Computed values

Compound & Symmetry & System & Functional & Surface energy σ [J/m^2] \\
\hline
V4Cr & R-3m & (10-11) surface, 10.3 Å film & PBEsol & 3.15 \\
Sc$_{5}$Au$_{4}$In & P4/mmm, no. 123 & (110) surface, 9.5-Å-thick slab & PBEsol & 1.23 \\